- GeO₂/Ge(001), O atom (bonded to 1 H at 0.96 Å and 1 Ge at 1.73 Å with an angle of 117°; bonded to the added H; 2.0 Å into the amorphous GeO2 from the interface) at interstitial H (charge -1; 2.6 Å into the amorphous GeO2 from the interface) in a stack: PBEsol ΔSCF on HSE06 geometries (remark: atoms' shifts narrowly missed their lab check; one small model of the interface; atoms move off their sites; the H stays a proton, with its electrons on the stack's own atoms) ΔBE (O 1s, same atom, with defect minus without) 0.83 eV, O 1s chemical shift due to initial-state effects, relative to the same atom in the defect-free system -0.33 eV, O 1s chemical shift due to final-state effects, relative to the same atom in the defect-free system 1.16 eV
- monoclinic HfO2(001) on amorphous SiO2, O atom (bonded to 1 Si at 1.60 Å and 1 Hf at 1.97 Å with an angle of 136°; 2.5 Å from the defect's centre; 0.8 Å into the amorphous SiO2 from the interface) at interstitial H (charge -1; 1.5 Å into the amorphous SiO2 from the interface) in a stack: r2SCAN ΔSCF on HSE06 geometries (remark: atoms' shifts narrowly missed their lab check; one small model of the interface; atoms move off their sites) ΔBE (O 1s, same atom, with defect minus without) -0.42 eV
- a-Al₂O₃/a-SiO₂ stack, O atom (bonded to 1 H at 0.96 Å and 1 Si at 1.61 Å with an angle of 117°; bonded to the added H; 1.8 Å into the amorphous SiO2 from the interface) at interstitial H (charge +1; 2.3 Å into the amorphous SiO2 from the interface) in a stack: PBEsol ΔSCF on HSE06 geometries (remark: atoms' shifts narrowly missed their lab check; one small model of the interface; includes a wider rearrangement of the stack) ΔBE (O 1s, same atom, with defect minus without) 0.66 eV, O 1s chemical shift due to initial-state effects, relative to the same atom in the defect-free system 0.48 eV, O 1s chemical shift due to final-state effects, relative to the same atom in the defect-free system 0.18 eV
- TaN(001)/monoclinic HfO₂(001)/TaN(001), O atom (bonded to 4 Hf at 2.12 to 2.21 Å; 2.6 Å from the defect's centre; 4.6 Å into the monoclinic HfO2(001) from the electrode's outer plane) at an O vacancy (2.0 Å into the monoclinic HfO2(001) from the electrode's outer plane) in a stack: r2SCAN ΔSCF (remark: atoms' shifts narrowly missed their lab check; one small model of the interface; the stack has a lower, rebuilt form; atoms move off their sites; the shift's zero is unsure by a few tenths of an eV) ΔBE(O 1s) vs. the defect-free m-HfO₂(001) mean at 3–5.5 Å from the metal 0.62 eV
- amorphous oxide with a metal composition of In:Ga:Zn = 2:1:1, O atom (neighbours Zn at 1.98 Å (which has 4 O), In at 2.11 Å (6 O), In at 2.18 Å (6 O), In at 2.19 Å (5 O); 2.28 Å from the defect) at an O vacancy (charge +2; the missing O was bonded to 3 In and 1 Zn; nearest metals In at 2.2 Å, In at 2.4 Å, In at 2.4 Å, Zn at 2.9 Å and Ga at 3.5 Å): HSE06 ΔSCF on r2SCAN geometries (remark: not checked against measurements; a learned potential made the glass; includes a lasting rearrangement of the glass; without the cell's charged background, about 0.2 eV higher per unit of positive charge) core-electron binding energy shift ΔCEBE of O 1s from the O mean in the defect-free film 0.16 eV
- amorphous In-Ga-Zn oxide (In:Ga:Zn = 5:1:3), O atom (neighbours Ga at 1.89 Å (which has 4 O), Zn at 2.02 Å (4 O), In at 2.24 Å (6 O), In at 2.35 Å (5 O); 3.54 Å from the defect) at an O vacancy with one H 3.7 Å away (charge +1; as H on metal; the missing O was bonded to 3 In and 1 Zn; the metals nearest to the vacant site are Zn at 1.6 Å, In at 2.1 Å, In at 2.6 Å, Zn at 3.0 Å and In at 3.0 Å): LAK ΔSCF on r2SCAN geometries (remark: not checked against measurements; a learned potential made the glass; without the cell's charged background, about 0.2 eV higher per unit of positive charge) core-electron binding energy shift ΔCEBE of O 1s from the O mean in the defect-free film 0.10 eV
- monoclinic ZrO₂ (space group P2₁/c, No. 14), Ti-Sr pair (Ti_Zr–Sr_Zr), charge -2, atom: O with 1 Ti at 1.78 Å, 1 Zr at 2.15 Å and 1 Sr at 2.38 Å, 1.8 Å from the defect: PBEsol ΔSCF on r2SCAN geometries (remark: such values missed their lab check) ΔEB(O 1s) relative to the same site in the perfect lattice -0.40 eV, O 1s binding energy minus its site-averaged value in the defect-free lattice -0.62 eV
- amorphous Ga-Zn mixed oxide with a molar Ga-to-Zn ratio of 1:2, O atom (neighbours Zn at 1.95 Å (which has 3 O), Zn at 1.96 Å (4 O), Zn at 1.98 Å (5 O), Zn at 1.99 Å (4 O); 2.65 Å from the defect) at an O vacancy (charge 0; the missing O was bonded to 1 Ga and 3 Zn; nearest metals Zn at 1.4 Å, Ga at 1.7 Å, Zn at 1.9 Å, Zn at 2.4 Å and Zn at 3.4 Å): r2SCAN ΔSCF (remark: not checked against measurements; a learned potential made the glass) core-electron binding energy shift ΔCEBE of O 1s from the O mean in the defect-free film -0.54 eV
- amorphous In-Zn mixed oxide with a molar In-to-Zn ratio of 5:1, O atom (of a hydroxyl; neighbours Zn at 1.98 Å (which has 4 O), Zn at 2.12 Å (5 O), In at 2.21 Å (6 O); H at 1.026 Å; 1.03 Å from the defect) at interstitial H (charge +1; as a hydroxyl; nearest metals Zn at 2.5 Å, Zn at 2.5 Å, In at 2.7 Å, In at 2.7 Å and In at 2.8 Å): HSE06 ΔSCF on r2SCAN geometries (remark: a learned potential made the glass; without the cell's charged background, about 0.2 eV higher per unit of positive charge) core-electron binding energy shift ΔCEBE of O 1s from the O mean in the defect-free film 1.14 eV
- amorphous oxide with a metal composition of In:Ga:Zn = 2:1:2, O atom (neighbours Ga at 1.87 Å (which has 4 O), In at 2.06 Å (4 O), In at 2.09 Å (5 O)), pristine structure from quench run 7: LAK ΔSCF on r2SCAN geometries (remark: not checked against measurements; a learned potential made the glass) core-electron binding energy shift ΔCEBE of O 1s from the O mean in the defect-free film 0.34 eV
- bare β-Si₃N₄ (0001) surface, O atom (bonded to C, and to Si of the surface; O-C 1.34 Å, O-surface Si 1.65 Å) of intact adsorbed dicobalt hexacarbonyl tert-butylacetylene, areal coverage of 0.67 per square nanometer: PBEsol ΔSCF on r2SCAN+rVV10 geometries (remark: not checked against measurements; the surface is metastable, as it has a lower form; partly dissociated, with a bond stretched by over 18%; at best metastable, as a reacted form is lower; a bond of the surface opens) core-level O 1s binding-energy shift (relative to O bonded to C in gaseous CCTBA) -1.13 eV
- OH-terminated α-cristobalite SiO₂(101) bearing 4.9 single Si–OH groups per square nanometer, O atom (in C8H21HfN2O2; bonded to H and C; accepting 2 H bonds from O, donating an H bond to O) of the adsorbed product of the step O-Hf(NEtMe)3* + glycol → O-Hf(NEtMe)2(OCH2CH2OH)* + HNEtMe (earlier: Hf(NEtMe)4 binds at O-H and loses NEtMe as HNEtMe), areal coverage of 0.61 per square nanometer: PBEsol ΔSCF on r2SCAN+rVV10 geometries (remark: not checked against measurements; the product may have lower forms) core-level O 1s binding-energy shift (relative to O bonded to H and C in gaseous glycol, a mean over 2 such atoms) 0.18 eV
- amorphous Ga-Zn oxide (Ga:Zn = 1:1), O atom (neighbours Ga at 1.87 Å (which has 4 O), Zn at 1.99 Å (4 O), Zn at 2.04 Å (4 O), Zn at 2.08 Å (4 O)), defect-free, quenched sample 8: LAK ΔSCF on r2SCAN geometries (remark: not checked against measurements; a learned potential made the glass) core-electron binding energy shift ΔCEBE of O 1s from the O mean in the defect-free film 0.20 eV
- tetragonal SrTiO3 (space group I4/mcm), Sc on Ti's site next to Sc on Ti's site, charge 0, atom: O with 2 Sc at 1.98 to 2.02 Å and 2 Sr at 2.47 to 2.56 Å, 2.0 Å from the defect: r2SCAN ΔSCF (remark: such values missed their lab check) ΔEB(O 1s) relative to the same site in the perfect lattice -0.44 eV, O 1s binding energy minus its site-averaged value in the defect-free lattice -0.45 eV, initial-state contribution to the O 1s core-level shift relative to the same site in the perfect crystal -0.72 eV, final-state term of the O 1s CLS (referenced to the equivalent site in the defect-free bulk) 0.28 eV
- amorphous In-Ga mixed oxide with a molar In-to-Ga ratio of 1:2, O atom (of a hydroxyl; neighbours Ga at 2.08 Å (which has 5 O), Ga at 2.13 Å (5 O), In at 2.20 Å (6 O); H at 1.000 Å; 1.0 Å from the defect) at interstitial H (charge +1; as a hydroxyl; nearest metals In at 2.5 Å, In at 2.5 Å, In at 2.7 Å, Ga at 2.7 Å and Ga at 2.7 Å): r2SCAN ΔSCF (remark: a learned potential made the glass; without the cell's charged background, about 0.2 eV higher per unit of positive charge) core-electron binding energy shift ΔCEBE of O 1s from the O mean in the defect-free film 0.99 eV
- rhombohedral LaAlO3 (space group R-3c), Si on Al's site next to interstitial H, charge 0, atom: O with 1 Si at 1.72 Å and 4 La at 2.33 to 3.14 Å, 1.7 Å from the defect: r2SCAN ΔSCF (remark: such values missed their lab check) O 1s core-level shift relative to the perfect crystal -0.39 eV, O 1s initial-state CLS vs. defect-free bulk -0.28 eV, final-state contribution to the O 1s core-level shift relative to the perfect crystal -0.11 eV
- amorphous HfO₂/monolayer MoS₂ stack, O atom (bonded to 4 Hf at 2.06 to 2.44 Å; 4.2 Å from the defect's centre; 4.0 Å into the amorphous HfO2 from the other interface) at an O vacancy (charge +2; 6.1 Å into the amorphous HfO2 from the interface) in a stack: HSE06 ΔSCF on HSE06+D3(BJ) geometries (remark: atoms' shifts narrowly missed their lab check; one small model of the interface; includes a wider rearrangement of the stack) ΔBE (O 1s, same atom, with defect minus without) 0.89 eV
- amorphous In-Ga-Zn oxide (In:Ga:Zn = 4:1:1), O atom (neighbours Ga at 1.85 Å (which has 4 O), In at 2.10 Å (4 O), In at 2.49 Å (6 O)), defect-free, quenched sample 7: r2SCAN ΔSCF (remark: not checked against measurements; a learned potential made the glass) core-electron binding energy shift ΔCEBE of O 1s from the O mean in the defect-free film 0.14 eV
- α-Al₂O₃ (0001) (hydroxylated, bridging OH: 15.3 nm⁻²), O atom (in C4H10AlO3; bonded to H, O and Al; donating an H bond to O) of the adsorbed product of the step O-AlEt2* + O3 → O-AlEt(CH2CH2-OOOH)* (earlier: AlEt3 monomer binds at O-H and loses Et as C2H6), areal coverage of 0.73 per square nanometer: r2SCAN ΔSCF on r2SCAN+rVV10 geometries (remark: not checked against measurements; the product may have lower forms; less sure, as electrons probably drifted into a level that the hole pulls down) O 1s core-level shift (CLS) from O bonded to O in the free O₃ molecule -4.03 eV, final-state part of ΔBE(O 1s) vs. O bonded to O in O₃(g) -2.03 eV
- amorphous Ga-Zn oxide (Ga:Zn = 1:5), O atom (of a hydroxyl; neighbours Zn at 2.16 Å (which has 4 O), Zn at 2.19 Å (4 O), Zn at 2.19 Å (4 O); H at 0.974 Å; 0.97 Å from the defect) at interstitial H (charge -1; as a hydroxyl; nearest metals Zn at 2.3 Å, Zn at 2.5 Å, Zn at 2.8 Å, Zn at 3.0 Å and Zn at 3.4 Å): r2SCAN ΔSCF (remark: a learned potential made the glass; metals trap two of the electrons, and in HSE06 such forms are almost never as stable as charge +1; includes a lasting rearrangement of the glass; without the cell's charged background, about 0.2 eV higher per unit of positive charge) core-electron binding energy shift ΔCEBE of O 1s from the O mean in the defect-free film 0.99 eV
- amorphous oxide with a metal composition of In:Ga:Zn = 3:2:1, O atom (neighbours Ga at 1.92 Å (which has 4 O), Ga at 1.96 Å (4 O), Ga at 1.97 Å (4 O), In at 2.45 Å (6 O); 2.22 Å from the defect) at an O vacancy (charge +2; the missing O was bonded to 1 In and 2 Ga; nearest metals Ga at 1.9 Å, Ga at 2.1 Å, In at 2.1 Å, In at 3.3 Å and Ga at 3.5 Å): r2SCAN ΔSCF (remark: not checked against measurements; a learned potential made the glass; includes a lasting rearrangement of the glass; without the cell's charged background, about 0.2 eV higher per unit of positive charge) core-electron binding energy shift ΔCEBE of O 1s from the O mean in the defect-free film 1.46 eV
- a-HfO₂/a-InGaZn₄O₇ stack, O atom (bonded to 1 Ga at 1.84 Å, 1 Zn at 1.99 Å and 1 In at 2.15 Å; 2.0 Å from the defect's centre; 1.9 Å into the amorphous InGaZn4O7 from the interface) at a Zn vacancy with added H (charge -1; 1.4 Å into the amorphous InGaZn4O7 from the interface) in a stack: HSE06 ΔSCF (remark: atoms' shifts narrowly missed their lab check; one small model of the interface; includes a wider rearrangement of the stack; the passivant doesn't stay bonded at the defect) ΔBE (O 1s, same atom, with defect minus without) 0.22 eV
- bare (101) surface of anatase TiO₂, O atom (bonded to H and C, and to Ti of the surface; donating an H bond to O) of intact adsorbed acetylacetone (enol), areal coverage of 0.86 per square nanometer: r2SCAN ΔSCF on r2SCAN+rVV10 geometries (remark: not checked against measurements) core-electron binding-energy shift of O 1s relative to O bonded to H and C in Hacac vapour 0.60 eV, initial-state part of the O 1s shift (relative to O bonded to H and C in gaseous Hacac) 1.90 eV, final-state (screening) part of the O 1s shift (relative to O bonded to H and C in gaseous Hacac) -1.30 eV
- amorphous In-Ga-Zn oxide (In:Ga:Zn = 2:1:3), O atom (neighbours Zn at 2.07 Å (which has 4 O), In at 2.12 Å (6 O), In at 2.12 Å (6 O), Zn at 2.18 Å (4 O), Zn at 2.40 Å (5 O); 2.4 Å from the defect) at an O vacancy with one H 2.6 Å away (charge -1; as H on metal; the missing O was bonded to 3 In and 1 Zn; the metals nearest to the vacant site are In at 1.8 Å, Zn at 2.3 Å, In at 2.3 Å, In at 2.6 Å and Zn at 2.8 Å): HSE06 ΔSCF on r2SCAN geometries (remark: not checked against measurements; a learned potential made the glass; it may ionize in a larger cell; metals trap two of the electrons, and in HSE06 such forms are almost never as stable as charge +1; without the cell's charged background, about 0.2 eV higher per unit of positive charge) core-electron binding energy shift ΔCEBE of O 1s from the O mean in the defect-free film -0.58 eV
- a-Al₂O₃/a-In₃GaZn₂O₈ stack, O atom (bonded to 3 Al at 1.78 to 1.94 Å; 2.2 Å from the defect's centre; 5.3 Å into the amorphous Al2O3 from the other interface) at an O vacancy (charge +2; 5.2 Å into the amorphous Al2O3 from the interface) in a stack: HSE06 ΔSCF (remark: atoms' shifts narrowly missed their lab check; one small model of the interface; includes a wider rearrangement of the stack) ΔBE (O 1s, same atom, with defect minus without) 1.11 eV
- amorphous In-Zn oxide (In:Zn = 2:1), O atom (neighbours In at 2.07 Å (which has 5 O), In at 2.21 Å (5 O), In at 2.26 Å (6 O), In at 2.28 Å (6 O); 2.63 Å from the defect) at interstitial H (charge -1; as H on metal; nearest metals In at 1.8 Å, In at 1.9 Å, Zn at 2.9 Å, In at 3.0 Å and In at 3.2 Å): LAK ΔSCF on r2SCAN geometries (remark: not checked against measurements; a learned potential made the glass; usually not the lowest form at this charge; without the cell's charged background, about 0.2 eV higher per unit of positive charge) core-electron binding energy shift ΔCEBE of O 1s from the O mean in the defect-free film -0.17 eV
- amorphous SiO₂ layer between (110)-oriented tungsten electrodes with an additional 1.8 oxygen atoms per square nanometre, O atom (bonded to 1 Si at 1.58 Å and 1 Al at 1.74 Å with an angle of 142°; bonded to the added Al; 3.6 Å into the amorphous SiO2 from the electrode's outer plane) at Al on Si's site (3.0 Å into the amorphous SiO2 from the electrode's outer plane) in a stack: r2SCAN ΔSCF (remark: atoms' shifts narrowly missed their lab check; one small model of the interface; the stack has a lower, rebuilt form; includes a wider rearrangement of the stack; the shift's zero is unsure by a few tenths of an eV) EB(O 1s) − ⟨EB⟩(O 1s in defect-free amorphous SiO₂, 3–5.5 Å from the metal) -1.10 eV
- amorphous oxide with a metal composition of In:Ga:Zn = 1:1:4, O atom (neighbours Zn at 1.97 Å (which has 3 O), Zn at 1.99 Å (4 O), In at 2.12 Å (6 O), Zn at 2.15 Å (4 O); H at 2.24 Å; 2.04 Å from the defect) at an O vacancy with one H 4.2 Å away (charge -1; as H on metal; the missing O was bonded to 4 Zn; the metals nearest to the vacant site are Zn at 1.5 Å, Zn at 1.7 Å, In at 2.1 Å, Zn at 2.7 Å and Zn at 3.3 Å): HSE06 ΔSCF on r2SCAN geometries (remark: not checked against measurements; a learned potential made the glass; it may ionize in a larger cell; metals trap two of the electrons, and in HSE06 such forms are almost never as stable as charge +1; without the cell's charged background, about 0.2 eV higher per unit of positive charge) core-electron binding energy shift ΔCEBE of O 1s from the O mean in the defect-free film -0.88 eV
- amorphous In-Ga-Zn oxide (In:Ga:Zn = 1:2:1), O atom (neighbours Ga at 1.86 Å (which has 4 O), Zn at 1.96 Å (4 O), Ga at 2.02 Å (5 O), In at 2.46 Å (5 O); 2.75 Å from the defect) at an O vacancy holding one H (charge -1; as H on metal; the missing O was bonded to 1 In and 2 Ga; nearest metals Ga at 1.9 Å, In at 2.0 Å, Ga at 2.5 Å, Zn at 2.7 Å and In at 3.1 Å): HSE06 ΔSCF on r2SCAN geometries (remark: not checked against measurements; a learned potential made the glass; metals trap two of the electrons, and in HSE06 such forms are almost never as stable as charge +1; includes a lasting rearrangement of the glass; without the cell's charged background, about 0.2 eV higher per unit of positive charge) core-electron binding energy shift ΔCEBE of O 1s from the O mean in the defect-free film 0.07 eV
- HfO₂ on SiO₂/Si(110), O atom (bonded to 3 Hf at 2.02 to 2.29 Å; 2.5 Å from the defect's centre; 4.5 Å into the amorphous HfO2 from the SiO2/HfO2 interface nearest the channel's lower face) at an O vacancy (charge 0; 4.8 Å into the amorphous HfO2 from the SiO2/HfO2 interface nearest the channel's upper face) in a stack: HSE06 ΔSCF (remark: atoms' shifts narrowly missed their lab check; one small model of the interface) ΔBE (O 1s, same atom, with defect minus without) 0.14 eV
- clean m-HfO₂(-111), O atom (bonded to C; one of 3 alike) of intact adsorbed dicobalt hexacarbonyl tert-butylacetylene, areal coverage of 0.76 per square nanometer: HSE06 ΔSCF on r2SCAN+rVV10 geometries (remark: not checked against measurements; at best metastable, as a reacted form is lower; less sure, as electrons probably drifted into a level that the hole pulls down) core-level O 1s binding-energy shift (relative to O bonded to C in gaseous CCTBA) -1.18 eV
- Si₄O₅N₂/Si(001), added O atom (bonded to 2 Si at 1.63 Å with an angle of 148°; 0.6 Å into the Si from the interface) at a regular Si-Si bond with added O (charge 0; 0.9 Å into the Si from the interface) in a stack: r2SCAN ΔSCF on HSE06 geometries (remark: atoms' shifts narrowly missed their lab check; one small model of the interface; includes this model's interface dipole) O 1s binding energy shift relative to the average inside the defect-free amorphous Si₄O₅N₂ -1.11 eV